First-principles data

zinc-blende GaAs (F-43m), Ga on As's site next to interstitial H, charge 0, spin 1/2, about Cs symmetry, nucleus: As with 4 Ga at 2.44 to 2.47 Å, 3.95 Å from the atom with the most spin, mean of 2 alike by hybrid DFT (HSE06) (remark: the isotropic part lacks core polarization; in a test radical the isotropic part was over 25% off the all-electron value) -> principal ⁷⁵As hyperfine value (smallest in size) 18.0 MHz, principal ⁷⁵As hyperfine value (middle in size) 18.6 MHz, principal ⁷⁵As hyperfine value (largest in size) 59.2 MHz
wurtzite GaN (P63mc), As on N's site next to Fe on Ga's site, charge -1, spin 2, about C1 symmetry, nucleus: As with 3 Ga at 2.26 Å and 1 Fe at 2.31 Å, part of the defect, 2.31 Å from the atom with the most spin by hybrid DFT (HSE06) (remark: the isotropic part lacks core polarization; in a test radical the isotropic part was over 25% off the all-electron value) -> principal ⁷⁵As hyperfine value (smallest in size) 69.5 MHz, principal ⁷⁵As hyperfine value (middle in size) 69.8 MHz, principal ⁷⁵As hyperfine value (largest in size) 76.9 MHz